Calculated properties

gas-phase dissociation Mo(O)Et → MoO + C2H5; CCSD(T)//ωB97X-D3(BJ) (remark: not checked against measurements; some of this molecule's thresholds have a large triples correction); bond strength (BDE, 0 K): 2.74 eV
bond scission in a free YCl3(NH3) molecule to form YCl3 and NH3; PBE0-D3(BJ)//ωB97X-D3(BJ) (remark: not checked against measurements); bond strength (BDE, 0 K): 1.46 eV
bond scission in a free Se(OH)2 molecule to form Se(OH) and OH; PBE0-D3(BJ)//ωB97X-D3(BJ) (remark: not checked against measurements); bond strength (BDE, 0 K): 2.80 eV
bond scission in a free CF3CN molecule to form CF3 and CN, parent molecule: trifluoroacetonitrile; ωB97M-V//ωB97X-D3(BJ) (remark: not checked against measurements); bond strength (BDE, 0 K): 5.11 eV
the gas-phase dissociation Mo(SiMe3)F5 → Mo(SiMe3)F4 + F; r²SCAN-D4//ωB97X-D3(BJ) (remark: not checked against measurements; the neutral has a lower form); bond strength (BDE, 0 K): 3.98 eV
gas-phase dissociation GeMe3F → GeMe2F + CH3; PBE0-D3(BJ)//ωB97X-D3(BJ) (remark: not checked against measurements); bond strength (BDE, 0 K): 3.38 eV
the gas-phase dissociation AlMe(NHtBu) → AlMe + NHtBu; B2GP-PLYP-D3(BJ)//ωB97X-D3(BJ) (remark: not checked against measurements); bond strength (BDE, 0 K): 2.76 eV
the gas-phase dissociation HfCl4(C2H4) → HfCl3(C2H4) + Cl; r²SCAN-D4//ωB97X-D3(BJ) (remark: not checked against measurements); bond strength (BDE, 0 K): 4.02 eV
gas-phase dissociation SiHMeCl → SiHCl + CH3; PBE0-D3(BJ)//ωB97X-D3(BJ) (remark: not checked against measurements); bond strength (BDE, 0 K): 2.61 eV
the gas-phase dissociation TiOF2 → TiF2 + O; CCSD(T)//ωB97X-D3(BJ) (remark: not checked against measurements; some of this molecule's thresholds have a large triples correction); bond strength (BDE, 0 K): 7.01 eV
gas-phase dissociation Ru(EtCp)(CO) → Ru(CO) + EtCp; B2GP-PLYP-D3(BJ)//ωB97X-D3(BJ) (remark: not checked against measurements); bond strength (BDE, 0 K): 3.81 eV
the gas-phase dissociation Mg(OH)(OMe) → Mg(OH) + OCH3; B2GP-PLYP-D3(BJ)//ωB97X-D3(BJ) (remark: not checked against measurements); bond strength (BDE, 0 K): 4.05 eV
bond scission in a free CF3CF2CHF2 molecule to form C2F5 and CHF2, parent molecule: 1,1,1,2,2,3,3-heptafluoropropane; B2GP-PLYP-D3(BJ)//ωB97X-D3(BJ) (remark: not checked against measurements); bond strength (BDE, 0 K): 3.77 eV
gas-phase dissociation GeHMe2 → GeHMe + CH3; CCSD(T)//ωB97X-D3(BJ) (remark: not checked against measurements); bond strength (BDE, 0 K): 2.12 eV
dissociation of TiF3Cl into TiF3 and Cl in the gas phase; r²SCAN-D4//ωB97X-D3(BJ) (remark: not checked against measurements); bond strength (BDE, 0 K): 4.38 eV
gas-phase dissociation RhCp(CO)(PMe3) → RhCp(CO) + PMe3; r²SCAN-D4//ωB97X-D3(BJ) (remark: not checked against measurements; a ground state's spin is unsure); bond strength (BDE, 0 K): 2.72 eV
gas-phase dissociation PO(OMe)2 → P(OMe)2 + O; B2GP-PLYP-D3(BJ)//ωB97X-D3(BJ) (remark: not checked against measurements); bond strength (BDE, 0 K): 5.34 eV
gas-phase dissociation FeCpEt(CO) → FeCpEt + CO; r²SCAN-D4//ωB97X-D3(BJ) (remark: not checked against measurements; a ground state's spin is unsure); bond strength (BDE, 0 K): 1.76 eV
bond scission in a free Al(SiH3)3 molecule to form Al(SiH3)2 and SiH3; CCSD(T)//ωB97X-D3(BJ) (remark: not checked against measurements); bond strength (BDE, 0 K): 2.88 eV
the gas-phase dissociation HfH3(SH) → HfH2(SH) + H; PBE0-D3(BJ)//ωB97X-D3(BJ) (remark: not checked against measurements); bond strength (BDE, 0 K): 3.21 eV
the gas-phase dissociation GaH2(OSiMe3) → GaH2 + OSiMe3; r²SCAN-D4//ωB97X-D3(BJ) (remark: not checked against measurements); bond strength (BDE, 0 K): 4.55 eV
the gas-phase dissociation HfF4(C2H4) → HfF3(C2H4) + F; PBE0-D3(BJ)//ωB97X-D3(BJ) (remark: not checked against measurements); bond strength (BDE, 0 K): 5.81 eV
dissociation of GaHF2 into GaHF and F in the gas phase; B2GP-PLYP-D3(BJ)//ωB97X-D3(BJ) (remark: not checked against measurements); bond strength (BDE, 0 K): 5.46 eV
dissociation of WO2Br into WOBr and O in the gas phase; CCSD(T)//ωB97X-D3(BJ) (remark: not checked against measurements; some of this molecule's thresholds have a large triples correction); bond strength (BDE, 0 K): 7.11 eV